Fe6In2SnPb3 [Imm2] / r2SCAN+rVV10 (remark: not the ground state; doubtful: it includes the strain energy of another functional's geometry) / ΔE_mix vs. P6/mmm Fe3InSn2 and P6/mmm Fe3InPb2 6.411 meV atom⁻¹